PBE+U predicts that orthorhombic Cr2Te2O9 [No. 43] has an atomic volume of 14 Å³ per atom.
PBEsol gives cubic Cd-Pt compound CdPt7 [No. 225] a density ρ of 20.00 g cm⁻³, a mean NN distance of 2.789 Å, a length of lattice vector a of 7.888 Å and a ⟨d⟩ from the Cd site to its 12 NNs of 2.789 Å.
PBEsol predicts that a sheet of VMoO5 (remark: doubtful) has a maximum local spin moment of 0.329 μB.
PBE predicts that orthorhombic barium copper fluoride BaCuF4 [No. 36] (under biaxial strain of +3% in the (001) plane, other dimensions fixed) has a maximum local spin moment of 0.722 μB and an avg. in-plane stress (+ = tension) of 3.127 GPa.
GFN1-xTB (tight binding) gives Al2PAs [P-4m2] (+5.4% shear strain between [100] and [001]) a lowest ω_opt(Γ) (< 0 if imaginary) of 85.75 1/cm.
AM05 gives tetragonal lithium lead titanium hydride LiPbTiH6 [No. 131] a calculated band-gap energy of 0.0 eV.
PBEsol predicts that rhombohedral ordered ZnSe0.4Te0.6 [No. 160] (-3.6% (0001) biaxial strain) has a calculated band-gap energy of 0.4 eV.
PBE0@PBE predicts that Na2HfMoO6 [R3] (+1.5% uniaxial strain along [1-100]) has a calculated Eg (direct) of 4.035 eV.
SevenNet-l3i5+D3(BJ) (machine-learned potential) gives trigonal ordered InTe0.5Se0.25S0.25 [No. 156] a lowest ω_opt(Γ) (< 0 if imaginary) of 16.40 1/cm.
PBE predicts that rock-salt silver chloride [No. 225] (shear strain of +3% between the [001] and [110] directions) has a mean NN distance of 2.809 Å, a minimum first-shell coordination distance d_min of Cl of 2.809 Å and a longest Cl–neighbour distance in the first coordination sphere of 2.809 Å.
When Si3N4 (amorphous) is measured, the band gap is 5.0 eV (298 K). PBE0@PBE gives willemite-II silicon nitride a calculated band-gap energy of 6.2 eV.
LDA predicts that GeSi3O8 [C2] (-2.4% uniaxial strain along [100], other dimensions held) has a harmonic mean of the directional hole effective masses of 2.422 m0.